W2Mo2SeS7 in Cm by rev-vdW-DF2 (remark: doubtful) -> m_e* 0.54 m_0
ordered W0.5Mo0.5SSe in No. 187, ε = +1% along [1-100], all other strain components zero by PBE+D3(BJ) -> m_e* 0.62 m_0
CaZrO2Se in No. 38 by PBE -> m_e* 0.46 m_0
CsCl-type RbBr in Pm-3m, +2.25% uniaxial strain along [110], other dimensions held by PBE -> m_e* 0.33 m_0
Y3Sc2InN6 in No. 156 by RPBE -> m_e* 0.33 m_0
Pb2ZrSnO6 in No. 123 by PBEsol -> m_e* 0.28 m_0
ordered HfGe0.5Si0.5O4 in No. 119 by PBEsol -> m_e* 0.55 m_0
TlGeI3 in No. 63 by WC (remark: doubtful) -> m_e* 0.28 m_0
Li3PS2Se2 in No. 42, ε = -4.5% along [001], all other strain components zero by PBE -> m_e* 0.58 m_0
h-BN in P63/mmc, -2% uniaxial strain along [11-20] by GFN1-xTB (tight binding) -> m_e* 0.71 m_0
zircon-type calcium chromate(VI), under biaxial strain of +0.75% in the (001) plane by revPBE -> m_e* 1.53 m_0
Li8GeO6 in No. 185, +4.5% [1-100] uniaxial strain by r2SCAN -> m_e* 0.61 m_0